First-principles data

S-decorated V_O near the interface between amorphous Al2O3 and the (-201) face of β-Ga2O3, d_int = 1.1 Å (in a-Al2O3, from interface #1) by DFT-r2SCAN (remark: one site in one model; shallow levels aren't counted; the passivant doesn't stay bonded at the defect; includes a wider rearrangement of the stack; a more oxidized form may be more stable; its depth differs with its charge) → lowest-formation-energy charge state, E_F at VBM of β-Ga2O3 6 e, ground-state charge q at the n-type limit (E_F = CBM) of β-Ga2O3 0.00 e
O vacancy defect near the interface of an amorphous SiO2 film with a β-Ga2O3(010) substrate, distance to interface 1 = 4.3 Å, in a-SiO2, Si coordination number 2 by TASK (remark: one site in one model; shallow levels aren't counted; a nearby site is lower; a lower state of another sort isn't counted) → lowest-formation-energy charge state, E_F at VBM of β-Ga2O3 2 e, ground-state charge q at the n-type limit (E_F = CBM) of β-Ga2O3 0.00 e